First-principles data

1. Li2HgSnS3Te (Cm): DFT (LDA) hole effective mass (harmonic mean over directions) 0.722 m_0
2. Sc2TiSnN (P4/mmm): DFT-PBEsol near-Fermi-level density of states (DOS, window half-width ≈ 0.4 eV) 0.793 states/eV per atom
3. Pt2NiGa (P4/mmm): PBEsol+DMFT largest long-lived d-shell local moment in the paramagnetic state 0.328 μB, largest instantaneous d-electron local moment 1.042 μB
4. Mn4Ir2Co4NiPdGa4 (I-42m): MACE-MPA-0 (machine-learned potential) B0 180 GPa
5. Zr2PdNi3Al2 (P3m1), substitutional gallium impurity at the aluminum site (next to 3 Ni and 3 Pd), sublattice concentration 1/8: DFT-HSE06 (remark: doubtful: it includes the strain energy of another functional's geometry) substitution energy 0.2 eV
6. ZrNb2N3 (P-6m2), substitutional sulfur impurity at the nitrogen site (site 1 of 3), sublattice concentration 1/24: DFT-HSE06 near-Fermi-level density of states (DOS, window half-width ≈ 0.4 eV) 0.231 states/eV per atom
7. Sr2GdO4 (100) (Pbam), film thickness 12.2 Å: DFT-r2SCAN near-Fermi-level density of states (DOS, window half-width ≈ 0.2 eV) 0.455 states/eV per atom, spin polarization near the Fermi level 100 %, maximum atom-resolved spin moment 6.797 μB
8. CaMnF6 (010) (C2/m), film thickness 5.7 Å: r2SCAN+rVV10 surface formation energy 0.7 J/m^2
9. Nb2CuC (11-20) (P63/mmc), film thickness 7.8 Å: N12 workfunction 3.0 eV
10. Pd2SbTe3 (P-3): MS-B86bl near-Fermi-level density of states (DOS, window half-width ≈ 0.4 eV) 0.461 states/eV per atom
11. Hf3Co4Ge2Si2 (C2/m), Sc substituting for Hf (6-fold site), 1 in 9: DFT-r2SCAN substitution energy -0.3 eV
12. vacancy-ordered double perovskite potassium hexachlorotitanate (111) (Fm-3m), film thickness 22.5 Å: DFT-r2SCAN surface formation energy 0.1 J/m^2